Crystal  Symmetry  Theory  Volume [Å³ per atom]
Ni1 P1 Pa2 Sb1  P6_3/mmc  r2SCAN meta-GGA  21